Computed values

- 4H-SiC, lithium on the silicon site, 4H polytype, quasi-cubic (k) Si site, charge -3, no free-carrier scattering, 1e20 defects/cm³: PBEsol (partly with r²SCAN force constants) + T-matrix and Boltzmann transport (remark: the same calculation in r2SCAN missed its lab check on dopants that give free carriers; the defect's scattering is probably a little low) phonon thermal conductivity normal to the c-axis at 300 K 278 W/(m K), κL ∥ c at 300 K 240 W/(m K)
- C (Fd-3m), interstitial Mn, charge +1, no free-carrier scattering, 1e20 defects/cm³: r²SCAN + T-matrix and Boltzmann transport (remark: this method missed its lab check on dopants that give free carriers; rough, as a distortion around the defect is nearly unstable) lattice contribution to thermal conductivity at 300 K including boundary scattering with Lb = 20 nm 53.2 W/(m K), lattice contribution to thermal conductivity at 300 K including boundary scattering with Lb = 100 nm 113 W/(m K), lattice contribution to thermal conductivity at 300 K including boundary scattering with Lb = 1000 nm 167 W/(m K)